{"formula": "monoclinic LaHfF₇", "sg": "P2₁", "xc": "r²SCAN", "electronic contribution to the dielectric constant from r2SCAN": 2.19}
{"formula": "monoclinic BiGa(BO₃)₂", "sg": "C2", "xc": "the study of doping limits (r2SCAN, against HSE06's band edges)", "n-type doping limit below the conduction band minimum [eV]": 1.12}
{"formula": "triclinic Cs₈K₈Pb₁₅RhCl₄₈", "sg": "P-1", "xc": "r2SCAN+rVV10", "G [GPa]": 8, "elastic modulus (E) [GPa]": 21}
{"formula": "Sc2SiAs", "sg": "Cmcm", "case": "(101) surface", "xc": "r²SCAN", "work function Φ [eV]": 4.04}
{"formula": "orthorhombic Ta₄CoC₂", "sg": "Cmcm", "xc": "r²SCAN", "formation energy [eV/atom]": -0.55}
{"formula": "MgCdSi2Sb4", "sg": "I-4", "xc": "r²SCAN", "B0 [GPa]": 50}
{"formula": "orthorhombic divanadium phosphide", "sg": "Pnma", "xc": "r2SCAN+rVV10", "B0 [GPa]": 223}
{"formula": "orthorhombic Sr₃Mg₂In₉", "sg": "Immm", "xc": "r²SCAN", "B0 [GPa]": 41}